DFT results

Q: What does r²SCAN+rVV10 give for an F atom (in C4F5; bonded to C; one of 4 alike) of reacted hexafluorobutadiene (split into C4F5 (on Ti) and F (on Ti)) on bare TiN(100) surface (0.86 nm⁻² coverage) (remark: other products may be lower)?
A: The length of the F–C bond is 1.31 Å and the height above the topmost non-hydrogen atom of the adsorbate-free surface is 4.5 Å.

Q: What does r²SCAN+rVV10 give for an F atom (bonded to C, and to Hf of the surface) of intact adsorbed CF4 on bare monoclinic HfO2(-111) (coverage 0.76 per nm²)?
A: The length of the F–C bond is 1.35 Å, the adsorbate–surface F–Hf bond length is 2.62 Å and the height above the topmost non-hydrogen atom of the adsorbate-free surface is 1.4 Å.